First-principles data

compound, method, remark, φ of the starting surface before O2 is added [eV]
O2 on Ir(111) in the presence of 1/2 ML of O adatoms, the mean of r2SCAN and BEEF-vdW, may be unconverged, 6.22
O2 on an Os monolayer on Co(0001) under +7% strain with 3/4 ML of preadsorbed O, BEEF-vdW (Quantum ESPRESSO), may be unconverged, 6.40